DFT results

## MgAl2O4 spinel (space group Fd-3m), temperature: 300
PBEsol results
phonon thermal conductivity κ<sub>ph</sub> in the best heat-conducting direction at room temperature (Boltzmann transport, PBEsol functional): 33.25 W m⁻¹ K⁻¹
orientation-averaged κ<sub>ph</sub> at room temperature with all elements monoisotopic, from PBEsol Boltzmann transport: 33.63 W m⁻¹ K⁻¹
PBEsol-BTE ratio of four-phonon to total scattering for heat-transporting modes at room temperature: 2.8 %
mean free path at which the normalised cumulative κ<sub>ph</sub> reaches 0.5 at room temperature in PBEsol BTE calculations: 84.5 nm
a-axis lattice thermal conductivity at room temperature (BTE, PBEsol): 33.25 W m⁻¹ K⁻¹
PBEsol phonon thermal conductivity in the b direction at room temperature from Boltzmann transport theory: 33.25 W m⁻¹ K⁻¹
experimental value: thermal conductivity 15 W/(m K) (ceramic)

## AgZn<sub>2</sub>InSe<sub>4</sub> (space group I-42m), temperature: 300
PBEsol results
phonon thermal conductivity κ<sub>ph</sub> in the best heat-conducting direction at room temperature (Boltzmann transport, PBEsol functional): 3.07 W m⁻¹ K⁻¹
orientation-averaged κ<sub>ph</sub> at room temperature with all elements monoisotopic, from PBEsol Boltzmann transport: 3.04 W m⁻¹ K⁻¹
PBEsol-BTE ratio of four-phonon to total scattering for heat-transporting modes at room temperature: 23.2 %
mean free path at which the normalised cumulative κ<sub>ph</sub> reaches 0.5 at room temperature in PBEsol BTE calculations: 87.9 nm
a-axis lattice thermal conductivity at room temperature (BTE, PBEsol): 3.07 W m⁻¹ K⁻¹
PBEsol phonon thermal conductivity in the b direction at room temperature from Boltzmann transport theory: 3.07 W m⁻¹ K⁻¹